Crystal; Method; n-type doping limit below the conduction band minimum [eV]
tellurite (TeO2); the study of doping limits (r2SCAN+rVV10, against HSE06's band edges); 0.25